Computed values

SrF2(111) facet, reaction Sr* + 2 F* + H2(g) → Sr vacancy + SrHF(g) + HF(g) at a top Sr atom (originally bonded to 7 F), 1.29 nm² cell by RPBE//r²SCAN+rVV10 (remark: r2SCAN+rVV10 missed its lab check on which materials etch) => overall ΔE per removed atom 7.19 eV
Si4O5N2-on-silicon system with (001) substrate orientation, N dangling bond (backed by two Si) with S in place of the N (charge 0; 4.8 Å into the amorphous Si4O5N2 from the interface; nearest its centre are S at 0.0 Å, Si at 2.1 Å and Si at 2.1 Å) in a stack by PBEsol on HSE06 geometries (remark: atoms' shifts narrowly missed their lab check; one small model of the interface) => defect-induced ΔE_B(Si 2p) (initial state, one atom 2.1 Å from the defect center, lower of 2 distinct values there) 0.19 eV, defect-induced Si 2p core-level binding energy shift (initial-state approximation, single atom at 2.1 Å from the defect centre, higher-valued of 2 groups there) 0.26 eV, N 1s ΔBE due to the defect (initial state, single atom, r = 3.0 Å from the defect centre) -0.06 eV, defect-induced ΔE_B(O 1s) (initial state, one atom 3.0 Å from the defect center, lower of 2 distinct values there) -0.02 eV, defect-induced O 1s core-level binding energy shift (initial-state approximation, single atom at 3.0 Å from the defect centre, higher-valued of 2 groups there) 0.15 eV, O 1s ΔBE due to the defect (initial state, single atom, r = 3.1 Å from the defect centre) 0.17 eV